Q: What does HSE06 hybrid DFT give for Au2GaSb [No. 166]?
A: The volume is 20.9 Å³ per atom.

Task: estimate the r2SCAN meta-GGA result for Cs2HOCl [P21/m].
Answer: volume 28.5 Å³ per atom

Task: estimate the HSE06 hybrid DFT result for Mg3Zn2 [Immm].
Answer: volume 19.7 Å³ per atom

Q: What does r2SCAN+D3(BJ) give for NbOFBr2 [No. 5] (remark: doubtful)?
A: The mean electron mass is 5.84 electron masses.

Task: estimate the r2SCAN meta-GGA result for SrPb3S4 [No. 221].
Answer: longitudinal speed of sound in a polycrystal 3.906 km/s, transverse speed of sound in a polycrystal 2.204 km/s and elastic Debye temperature 243.7 K

Task: estimate the GGA-PBEsol result for Ta5Ru [No. 123].
Answer: resistivity times mean free path, ρλ (along c) 17.23 10⁻¹⁶ Ω m²

Task: estimate the SevenNet-0 (machine-learned potential) result for V4Co4SiGe3 [No. 215] (under 8 GPa).
Answer: lowest optical phonon at the zone centre (negative if imaginary) 106.5 cm⁻¹

Q: What does HSE06 hybrid DFT give for anti-K2NiF4-type Sr4Sb2O?
A: The theoretical smallest direct gap is 1.704 eV and the hole mass (harmonic mean over directions) is 0.296 m_e.

Q: What does DD-r2SCANH give for Pb6SiO8 [No. 216]?
A: The theoretical smallest direct gap is 4.052 eV and the median energy of the optical transitions is 7.258 eV.

Q: What does HSE06 hybrid DFT give for Mg2Cd3S3Te2 [R3m]?
A: The theoretical band gap is 1.02 eV.

Task: estimate the HSE06 hybrid DFT result for MnSi4 [No. 229] (remark: doubtful).
Answer: energy of formation 0.38 eV per atom

Task: estimate the PET-MAD-S 1.6 (machine-learned potential) result for half-Heusler HfPdSn [F-43m] (remark: without LO-TO splitting).
Answer: top optical phonon 195 cm⁻¹